Simulation summary

Compound  System  Theory  Remark  Result
amorphous mixed oxide of indium, gallium and zinc in the atomic proportions 1:2:1  O atom (bonded to 3 Ga at 1.86 to 1.92 Å), quenched, defect-free, sample ID 8  r2SCAN  such values missed their lab check; a learned potential made the glass  C_Q(¹⁷O) 4.45 MHz; EFG asymmetry parameter η 0.63
amorphous indium zinc oxide with an atomic In:Zn ratio of 1:3  O atom (bonded to 1 In and 3 Zn; 2.22 Å from the defect) at an O vacancy with one H 2.4 Å away (charge -1; as H on metal; the missing O was bonded to 1 In and 3 Zn; the metals nearest to the vacant site are In at 1.7 Å, Zn at 1.8 Å, Zn at 2.0 Å, Zn at 2.3 Å and In at 3.3 Å)  LAK on r2SCAN geometries  such values missed their lab check; a learned potential made the glass; it may ionize in a larger cell; metals trap two of the electrons, and in HSE06 such forms are almost never as stable as charge +1  C_Q(¹⁷O) -1.60 MHz
amorphous In-Ga oxide (In:Ga = 3:1)  O atom (bonded to 3 In; 2.54 Å from the defect) at an O vacancy (charge +2; the missing O was bonded to 2 In and 2 Ga; nearest metals Ga at 2.3 Å, In at 2.3 Å, Ga at 2.4 Å, In at 2.6 Å and Ga at 3.4 Å)  r2SCAN  such values missed their lab check; a learned potential made the glass; includes a lasting rearrangement of the glass  C_Q(¹⁷O) 4.62 MHz; EFG asymmetry parameter η 0.43
amorphous indium gallium oxide with an atomic In:Ga ratio of 2:1  O atom (bonded to 3 In and 1 Ga; 2.65 Å from the defect) at an O vacancy holding one H (charge +1; as H on metal; the missing O was bonded to 3 In and 1 Ga; nearest metals In at 2.2 Å, In at 2.2 Å, In at 2.2 Å, Ga at 2.3 Å and Ga at 4.0 Å)  HSE06 on r2SCAN geometries  such values missed their lab check; a learned potential made the glass  C_Q(¹⁷O) 2.94 MHz
amorphous indium gallium oxide with an atomic In:Ga ratio of 1:2  O atom (bonded to 2 In and 2 Ga at 1.95 to 2.25 Å), quenched, defect-free, sample ID 6  HSE06 on r2SCAN geometries  such values missed their lab check; a learned potential made the glass  C_Q(¹⁷O) 2.67 MHz
amorphous In-Ga-Zn oxide (In:Ga:Zn = 2:3:1)  O atom (bonded to 1 In and 2 Ga at 1.84 to 2.08 Å), defect-free, quenched sample 5  HSE06 on r2SCAN geometries  such values missed their lab check; a learned potential made the glass  C_Q(¹⁷O) 3.20 MHz
amorphous In-Ga-Zn oxide (In:Ga:Zn = 1:4:1)  O atom (bonded to 1 In and 2 Ga at 1.83 to 2.25 Å), defect-free, quenched sample 4  HSE06 on r2SCAN geometries  such values missed their lab check; a learned potential made the glass  C_Q(¹⁷O) 4.19 MHz
amorphous mixed oxide of indium, gallium and zinc in the atomic proportions 10:1:1  O atom (bonded to 4 In; 3.53 Å from the defect) at interstitial H (charge +1; as a hydroxyl; nearest metals In at 2.8 Å, Zn at 2.8 Å, In at 2.9 Å, Ga at 3.4 Å and In at 3.7 Å)  LAK on r2SCAN geometries  such values missed their lab check; a learned potential made the glass; includes a lasting rearrangement of the glass  C_Q(¹⁷O) 2.33 MHz
amorphous gallium zinc oxide with an atomic Ga:Zn ratio of 1:5  O atom (bonded to 1 Ga and 3 Zn at 1.90 to 2.15 Å), quenched, defect-free, sample ID 7  HSE06 on r2SCAN geometries  such values missed their lab check; a learned potential made the glass; the sign means little, as η is near 1  C_Q(¹⁷O) 2.92 MHz
amorphous In-Zn oxide (In:Zn = 5:1)  O atom (bonded to 3 In and 1 Zn; 3.12 Å from the defect) at an O vacancy holding one H (charge +1; as H on metal; the missing O was bonded to 4 In; nearest metals In at 2.0 Å, In at 2.4 Å, In at 2.5 Å, In at 2.7 Å and Zn at 3.1 Å)  HSE06 on r2SCAN geometries  such values missed their lab check; a learned potential made the glass  C_Q(¹⁷O) 3.66 MHz
amorphous indium gallium oxide with an atomic In:Ga ratio of 1:1  O atom (neighbours Ga at 1.90 Å (which has 4 O), Ga at 1.94 Å (4 O), Ga at 2.03 Å (6 O), In at 2.38 Å (6 O); 3.9 Å from the defect) at an O vacancy (charge +2; the missing O was bonded to 3 Ga; nearest metals Ga at 2.2 Å, Ga at 2.2 Å, Ga at 2.8 Å, Ga at 2.9 Å and Ga at 3.5 Å)  LAK on r2SCAN geometries  such values missed their lab check; a learned potential made the glass  C_Q(¹⁷O) 3.15 MHz; EFG asymmetry parameter η 0.52
amorphous indium zinc oxide with an atomic In:Zn ratio of 2:1  O atom (bonded to 3 In and 1 Zn at 1.96 to 2.21 Å), quenched, defect-free, sample ID 4  r2SCAN  such values missed their lab check; a learned potential made the glass  C_Q(¹⁷O) 1.76 MHz; EFG asymmetry parameter η 0.56
amorphous In-Ga-Zn oxide (In:Ga:Zn = 1:3:6)  O atom (neighbours Zn at 1.93 Å (which has 4 O), Zn at 1.97 Å (4 O), Zn at 1.98 Å (3 O), Zn at 2.01 Å (3 O); 1.94 Å from the defect) at an O vacancy with one H 4.2 Å away (charge -1; as H on metal; the missing O was bonded to 1 Ga and 3 Zn; the metals nearest to the vacant site are Zn at 1.4 Å, Zn at 1.4 Å, Zn at 1.6 Å, Zn at 3.4 Å and Zn at 3.4 Å)  LAK on r2SCAN geometries  such values missed their lab check; a learned potential made the glass; metals trap two of the electrons, and in HSE06 such forms are almost never as stable as charge +1; the sign means little, as η is near 1  C_Q(¹⁷O) -2.06 MHz; EFG asymmetry parameter η 0.87
amorphous mixed oxide of indium, gallium and zinc in the atomic proportions 5:1:6  O atom (bonded to 2 In and 2 Zn; 3.95 Å from the defect) at interstitial H (charge -1; as H on metal; nearest metals In at 1.8 Å, In at 1.9 Å, In at 2.8 Å, Ga at 3.1 Å and In at 3.5 Å)  r2SCAN  such values missed their lab check; a learned potential made the glass; usually not the lowest form at this charge; includes a lasting rearrangement of the glass; the sign means little, as η is near 1  C_Q(¹⁷O) 2.55 MHz; EFG asymmetry parameter η 0.93
Ga2O3 (amorphous)  O atom (bonded to 3 Ga at 1.88 to 1.96 Å), quenched, defect-free, sample ID 8  r2SCAN  such values missed their lab check; a learned potential made the glass  C_Q(¹⁷O) 3.24 MHz; EFG asymmetry parameter η 0.38
amorphous gallium zinc oxide with an atomic Ga:Zn ratio of 5:1  O atom (bonded to 2 Ga and 1 Zn; to 3 Ga and 1 Zn without the defect; 3.80 Å from the defect) at an O vacancy holding two H (charge 0; as two H on metals; the missing O was bonded to 3 Ga; nearest metals Ga at 1.9 Å, Ga at 2.1 Å, Ga at 2.6 Å, Ga at 3.0 Å and Ga at 3.4 Å)  LAK on r2SCAN geometries  such values missed their lab check; a learned potential made the glass  C_Q(¹⁷O) -2.69 MHz
amorphous Ga-Zn oxide (Ga:Zn = 2:1)  O atom (bonded to 2 Ga at 1.78 to 1.79 Å), defect-free, quenched sample 4  r2SCAN  such values missed their lab check; a learned potential made the glass  C_Q(¹⁷O) 4.45 MHz; EFG asymmetry parameter η 0.80
amorphous InGaZnO4 of low density (5.53 g/cm³)  O atom (bonded to 1 In, 1 Ga and 1 Zn; 2.93 Å from the defect) at an O vacancy with one H 4.3 Å away (charge +1; as H on metal; the missing O was bonded to 3 Ga and 1 Zn; the metals nearest to the vacant site are Ga at 2.1 Å, Zn at 2.2 Å, Ga at 2.4 Å, Ga at 2.5 Å and Ga at 3.1 Å)  LAK on r2SCAN geometries  such values missed their lab check; a learned potential made the glass; the structure isn't a minimum in HSE06  C_Q(¹⁷O) 5.20 MHz
amorphous indium zinc oxide with an atomic In:Zn ratio of 1:2  O atom (bonded to 1 In and 3 Zn; 3.40 Å from the defect) at an O vacancy holding two H (charge 0; as two H on metals; the missing O was bonded to 2 In and 1 Zn; nearest metals Zn at 1.8 Å, In at 1.9 Å, In at 2.4 Å, In at 3.1 Å and Zn at 3.6 Å)  LAK on r2SCAN geometries  such values missed their lab check; a learned potential made the glass  C_Q(¹⁷O) -3.41 MHz
amorphous mixed oxide of indium, gallium and zinc in the atomic proportions 2:1:2  O atom (bonded to 1 In, 1 Ga and 1 Zn; 3.67 Å from the defect) at interstitial H (charge +1; as a hydroxyl; nearest metals In at 2.6 Å, Zn at 2.7 Å, In at 2.7 Å, Ga at 2.7 Å and In at 3.0 Å)  LAK on r2SCAN geometries  such values missed their lab check; a learned potential made the glass  C_Q(¹⁷O) 5.04 MHz
amorphous gallium zinc oxide with an atomic Ga:Zn ratio of 1:1  O atom (bonded to 3 Ga; 3.07 Å from the defect) at an O vacancy (charge 0; the missing O was bonded to 1 Ga and 3 Zn; nearest metals Zn at 1.6 Å, Ga at 1.6 Å, Zn at 1.8 Å, Ga at 3.0 Å and Zn at 3.0 Å)  HSE06 on r2SCAN geometries  such values missed their lab check; a learned potential made the glass  C_Q(¹⁷O) 5.91 MHz
amorphous mixed oxide of indium, gallium and zinc in the atomic proportions 3:2:1  O atom (bonded to 2 In and 1 Ga; 3.76 Å from the defect) at interstitial H (charge -1; as H on metal; nearest metals Ga at 1.7 Å, Ga at 1.9 Å, Ga at 2.8 Å, Ga at 2.9 Å and In at 3.3 Å)  LAK on r2SCAN geometries  such values missed their lab check; a learned potential made the glass; usually not the lowest form at this charge  C_Q(¹⁷O) 5.27 MHz
amorphous mixed oxide of indium, gallium and zinc in the atomic proportions 1:1:2  O atom (bonded to 3 In and 1 Zn; 3.08 Å from the defect) at an O vacancy (charge 0; the missing O was bonded to 1 In and 2 Zn; nearest metals Zn at 1.6 Å, Zn at 1.6 Å, In at 2.1 Å, Zn at 2.8 Å and In at 3.0 Å)  LAK on r2SCAN geometries  such values missed their lab check; a learned potential made the glass  C_Q(¹⁷O) 1.24 MHz
amorphous mixed oxide of indium, gallium and zinc in the atomic proportions 3:1:1  O atom (bonded to 3 In; 3.25 Å from the defect) at an O vacancy (charge 0; the missing O was bonded to 3 In and 1 Zn; nearest metals In at 1.8 Å, In at 2.1 Å, Zn at 2.4 Å, In at 2.4 Å and Ga at 2.9 Å)  r2SCAN  such values missed their lab check; a learned potential made the glass  C_Q(¹⁷O) 3.82 MHz; EFG asymmetry parameter η 0.67
amorphous mixed oxide of indium, gallium and zinc in the atomic proportions 2:1:3  O atom (bonded to 3 Zn; 3.62 Å from the defect) at an O vacancy (charge 0; the missing O was bonded to 2 In and 1 Zn; nearest metals In at 1.7 Å, In at 2.2 Å, Zn at 2.4 Å, In at 3.0 Å and In at 3.1 Å)  LAK on r2SCAN geometries  such values missed their lab check; a learned potential made the glass  C_Q(¹⁷O) 4.72 MHz
amorphous indium gallium oxide with an atomic In:Ga ratio of 1:5  O atom (bonded to 1 In and 2 Ga at 1.81 to 2.22 Å), quenched, defect-free, sample ID 6  r2SCAN  such values missed their lab check; a learned potential made the glass  C_Q(¹⁷O) 5.20 MHz; EFG asymmetry parameter η 0.47
amorphous mixed oxide of indium, gallium and zinc in the atomic proportions 4:2:3  O atom (bonded to 3 In and 1 Zn; 2.79 Å from the defect) at an O vacancy with one H 3.4 Å away (charge -1; as H on metal; the missing O was bonded to 1 In, 1 Ga and 2 Zn; the metals nearest to the vacant site are In at 1.4 Å, In at 2.1 Å, In at 2.1 Å, Zn at 3.0 Å and Ga at 3.4 Å)  r2SCAN  such values missed their lab check; a learned potential made the glass; metals trap two of the electrons, and in HSE06 such forms are almost never as stable as charge +1  C_Q(¹⁷O) 3.88 MHz; EFG asymmetry parameter η 0.47
amorphous Ga-Zn oxide (Ga:Zn = 1:2)  O atom (bonded to 2 Ga and 1 Zn at 1.81 to 1.97 Å), defect-free, quenched sample 3  HSE06 on r2SCAN geometries  such values missed their lab check; a learned potential made the glass; the sign means little, as η is near 1  C_Q(¹⁷O) -5.40 MHz
amorphous indium zinc oxide with an atomic In:Zn ratio of 1:5  O atom (bonded to 2 In and 2 Zn; 3.05 Å from the defect) at an O vacancy (charge 0; the missing O was bonded to 2 In and 2 Zn; nearest metals Zn at 1.7 Å, In at 1.9 Å, In at 2.3 Å, Zn at 2.3 Å and Zn at 2.9 Å)  HSE06 on r2SCAN geometries  such values missed their lab check; a learned potential made the glass; it may ionize in a larger cell  C_Q(¹⁷O) 3.34 MHz
amorphous mixed oxide of indium, gallium and zinc in the atomic proportions 1:3:2  O atom (bonded to 1 In, 2 Ga and 1 Zn; 2.93 Å from the defect) at an O vacancy with one H 3.6 Å away (charge -1; as H on metal; the missing O was bonded to 1 Ga and 3 Zn; the metals nearest to the vacant site are Zn at 1.2 Å, Ga at 1.6 Å, Zn at 2.4 Å, Ga at 3.0 Å and Ga at 3.5 Å)  LAK on r2SCAN geometries  such values missed their lab check; a learned potential made the glass; metals trap two of the electrons, and in HSE06 such forms are almost never as stable as charge +1  C_Q(¹⁷O) -2.37 MHz